[r2SCAN+rVV10] amorphous Si3N4 with 4.3 F and 4.3 NH per nm², etch step (*N)2SiF2 + COF2(g) → (*N)SiF3 + *N(COF) (COF2 breaking the Si-N back bond; once the site has reacted with 1 HF), at the Si that starts bonded to F at 1.58, F at 1.58, N at 1.72 and N at 1.74 Å, whose 1.72 Å bond breaks, 1.16 nm² cell (remark: one patch of a glass that a learned potential made; one site of one small amorphous model; the surface is metastable, as it has a lower form): pre-reaction highest occupied energy level of the slab with respect to vacuum = -6.28 eV, LUMO level of the slab before the etch step (E_vac = 0) = -2.10 eV
[r2SCAN+rVV10] SiO2 (amorphous, Si-CH3 coverage 4.1 nm⁻²), etch step (*O)3Si(CH3) + HCl(g) → (*O)2SiCl(CH3) + *OH (HCl breaking the Si-O back bond), at the Si that starts bonded to O at 1.62, O at 1.64, O at 1.67 and C at 1.85 Å, whose 1.62 Å bond breaks, 1.45 nm² cell (remark: one patch of a glass that a learned potential made; one site of one small amorphous model): pre-reaction highest occupied energy level of the slab with respect to vacuum = -7.25 eV, LUMO level of the slab before the etch step (E_vac = 0) = -1.11 eV
[r2SCAN+rVV10] dimer-reconstructed (100) face of Si0.5Ge0.5 with OH bound to each dimer's silicon atom and H to its germanium partner, alternating sides along the row, etch step (*Ge)(*GeH)(*Si)Si(OH) + HBr(g) → (*Ge)(*GeH)(*Si)SiBr + H2O(g) (HBr replacing OH), at the Si that starts bonded to O at 1.66, Si at 2.36, Ge at 2.40 and Ge at 2.47 Å, whose 1.66 Å bond breaks, 1.22 nm² cell (remark: its k-points omit Γ, so the gap may be too wide; one random arrangement of the alloy): pre-reaction highest occupied energy level of the slab with respect to vacuum = -4.73 eV, LUMO level of the slab before the etch step (E_vac = 0) = -3.24 eV, slab HOMO energy vs. vacuum after reaction, with any gas-phase product removed = -4.93 eV
[r2SCAN+rVV10] hydrogen-terminated silicon (111) with one Si-H bond per top-layer atom, etch step (*Si)GeHCl2 + HCl(g) → *SiH + GeHCl3(g) (HCl breaking the last Ge-Si back bond), 1.15 nm² cell (remark: its k-points omit Γ, so the gap may be too wide): pre-reaction highest occupied energy level of the slab with respect to vacuum = -5.54 eV, LUMO level of the slab before the etch step (E_vac = 0) = -4.11 eV, slab HOMO energy vs. vacuum after reaction, with any gas-phase product removed = -5.05 eV